Simulation summary

AgInGa₄S₄Se₄ (P-42m, no. 111) by BLYP => energy of mixing from AgIn5S4Se4 and AgGa5S4Se4 in the P-42m structure 8.250 meV/atom